Simulation summary

[GGA-PBEsol] BaFeP(101) slab (P4/nmm, No. 129), film thickness 10.6 Å: workfunction = 3.1 eV
[r²SCAN] Al2SnO5 (Cmcm), Sb substituting for Sn, 1 in 6: total spin magnetic moment of the cell = 1 μB, max. atomic spin moment m_s = 0.181 μB
[GGA-PBEsol] Au6Ag5In (Immm), (001) surface, 6.1 Å film (remark: doubtful): workfunction = 4.8 eV
[HSE] KRhSe2(11-20) slab (R-3m, No. 166), film thickness 5.8 Å (remark: doubtful): workfunction = 3.9 eV